Simulation summary

Formula	Space group	Case	Theory	Result
Na₂Fe₂OTe₂	I4/mmm, No. 139	keeping the Na₂Fe₂OSe₂ lattice	PBEsol+DMFT	largest lasting moment of a d shell in the paramagnet 3.214 μB; largest instantaneous moment of a d shell 3.304 μB
ilmenite-type NaNbO3	R-3	-2% biaxial strain in the (0001) plane	PBEsol+DMFT	largest lasting moment of a d shell in the paramagnet 0.018 μB; largest instantaneous moment of a d shell 1.365 μB
Ni₃Pd	Pm3̄m, No. 221	keeping the Ni₃Fe lattice	PBEsol+DMFT	largest lasting moment of a d shell in the paramagnet 0.367 μB; largest instantaneous moment of a d shell 1.037 μB; mass enhancement of the quasiparticles 2.292
CaF2-type nickel disilicide	-	(111) biaxial strain, ε = +1.2%	PBEsol+DMFT	largest lasting moment of a d shell in the paramagnet 0.000 μB; largest instantaneous moment of a d shell 0.976 μB; mass enhancement of the quasiparticles 1.065
Ni₂Ta₄S₇O₅	Amm2, No. 38	-	PBEsol+DMFT	largest lasting moment of a d shell in the paramagnet 1.587 μB; largest instantaneous moment of a d shell 1.743 μB
MoTa2W3	P2/m	-	PBEsol+DMFT	largest lasting moment of a d shell in the paramagnet 0.000 μB; largest instantaneous moment of a d shell 1.725 μB; mass enhancement of the quasiparticles 1.013
Fe6ZnGe	P4/mmm	-0.8% biaxial strain in the (001) plane	PBEsol+DMFT	largest lasting moment of a d shell in the paramagnet 1.794 μB; largest instantaneous moment of a d shell 2.324 μB
W₂Mo₂SSe₇	P3m1, No. 156	-	PBEsol+DMFT	largest lasting moment of a d shell in the paramagnet 0.044 μB; largest instantaneous moment of a d shell 1.753 μB
Sr₂NbO₄	I4/mmm, No. 139	at 5 GPa	PBEsol+DMFT	largest lasting moment of a d shell in the paramagnet 0.348 μB; largest instantaneous moment of a d shell 1.489 μB; mass enhancement of the quasiparticles 1.376
Rh₆Cu₃Sn₂Si	Immm, No. 71	-	PBEsol+DMFT	largest lasting moment of a d shell in the paramagnet 0.064 μB; largest instantaneous moment of a d shell 1.155 μB; mass enhancement of the quasiparticles 1.130
B2 RhAl	Pm-3m	-2% uniaxial strain along [110]	PBEsol+DMFT	largest lasting moment of a d shell in the paramagnet 0.000 μB; largest instantaneous moment of a d shell 1.119 μB; mass enhancement of the quasiparticles 1.072
Ti₂SSe₂Te	P3m1, No. 156	-	PBEsol+DMFT	largest lasting moment of a d shell in the paramagnet 0.088 μB; largest instantaneous moment of a d shell 1.527 μB; mass enhancement of the quasiparticles 1.134
TiMoAl₂	Imm2, No. 44	-	PBEsol+DMFT	largest lasting moment of a d shell in the paramagnet 0.152 μB; largest instantaneous moment of a d shell 1.761 μB; mass enhancement of the quasiparticles 1.159
corundum V2O3	R-3c	-2% biaxial strain in the (11-20) plane	PBEsol+DMFT	largest lasting moment of a d shell in the paramagnet 1.034 μB; largest instantaneous moment of a d shell 1.867 μB; mass enhancement of the quasiparticles 2.875
VMoN₂	P3̄m1, No. 164	-	PBEsol+DMFT	largest lasting moment of a d shell in the paramagnet 0.280 μB; largest instantaneous moment of a d shell 1.729 μB; mass enhancement of the quasiparticles 1.319
V₃MoSi₂	Fmm2, No. 42	-	PBEsol+DMFT	largest lasting moment of a d shell in the paramagnet 0.305 μB; largest instantaneous moment of a d shell 1.915 μB; mass enhancement of the quasiparticles 1.295